DFT results

In-Ga-Zn oxide (amorphous, 1:1:4 metal atomic ratio), Zn atom (bonded to 4 O; 3.48 Å from the defect) at an O vacancy (charge 0; the missing O was bonded to 1 In and 2 Zn; nearest metals Zn at 1.6 Å, Zn at 1.7 Å, In at 1.8 Å, Zn at 2.8 Å and In at 3.0 Å) by r²SCAN (remark: not checked against measurements; a learned potential made the glass; with the core hole its sign may differ) -> Zn 1s binding energy shift in the initial-state approximation, relative to the Zn mean in the pristine film -0.53 eV, initial-state Zn 1s core-level binding energy shift relative to the same atom in the defect-free structure -0.05 eV
In-Ga-Zn oxide (amorphous, 1:3:6 metal atomic ratio), Zn atom (bonded to 4 O; 3.68 Å from the defect) (the higher in shift of 2 such) at an O vacancy with one H 4.2 Å away (charge -1; as H on metal; the missing O was bonded to 1 Ga and 3 Zn; the metals nearest to the vacant site are Zn at 1.4 Å, Zn at 1.4 Å, Zn at 1.6 Å, Zn at 3.4 Å and Zn at 3.4 Å) by r²SCAN (remark: not checked against measurements; a learned potential made the glass; metals trap two of the electrons, and in HSE06 such forms are almost never as stable as charge +1; without the cell's charged background, about 0.2 eV higher per unit of positive charge; with the core hole its sign may differ) -> Zn 1s binding energy shift in the initial-state approximation, relative to the Zn mean in the pristine film 0.20 eV, initial-state Zn 1s core-level binding energy shift relative to the same atom in the defect-free structure 0.02 eV
Ga-Zn-O in the amorphous phase (Ga:Zn at. ratio 1:1), Zn atom (bonded to 3 O; to 4 O without the defect; 3.92 Å from the defect) at an O vacancy (charge +2; the missing O was bonded to 2 Ga and 1 Zn; nearest metals Zn at 2.1 Å, Ga at 2.1 Å, Ga at 2.5 Å, Ga at 3.1 Å and Ga at 3.7 Å) by r²SCAN (remark: not checked against measurements; a learned potential made the glass; includes a lasting rearrangement of the glass; without the cell's charged background, about 0.2 eV higher per unit of positive charge; with the core hole its sign may differ) -> Zn 1s binding energy shift in the initial-state approximation, relative to the Zn mean in the pristine film -0.21 eV, initial-state Zn 1s core-level binding energy shift relative to the same atom in the defect-free structure -0.10 eV
amorphous In-Zn oxide (In:Zn = 1:2), Zn atom (bonded to 4 O; 3.79 Å from the defect) at interstitial H (charge +1; as a hydroxyl; nearest metals Zn at 2.3 Å, Zn at 2.4 Å, Zn at 2.5 Å, In at 2.6 Å and Zn at 2.7 Å) by r²SCAN (remark: not checked against measurements; a learned potential made the glass; includes a lasting rearrangement of the glass; without the cell's charged background, about 0.2 eV higher per unit of positive charge; with the core hole its sign may differ) -> Zn 1s binding energy shift in the initial-state approximation, relative to the Zn mean in the pristine film 0.02 eV, initial-state Zn 1s core-level binding energy shift relative to the same atom in the defect-free structure 0.07 eV